First-principles data

| Compound | Symmetry | Case | Theory | Calculated Eg (direct) [eV] | lab value |
|---|---|---|---|---|---|
| MgCdSSe | Pmc21 | - | mTASK | 3.886 | - |
| cubic BAs | F-43m | (110) surface, 22.0 Å film | HSE06@PBE | 2.241 | bulk BAs (F-43m): smallest direct gap = 4.12 eV (298 K, ellipsometry) |
| Zn2HgCd2S5 | Cm, No. 8 | - | r2SCAN+D3(BJ)-ATM | 1.387 | - |
| CuI | P-3m1, No. 164 | 2D sheet, 3L | HSE06+D3 | 3.076 | bulk CuI (F-43m): band gap = 3.0 eV (approximate) |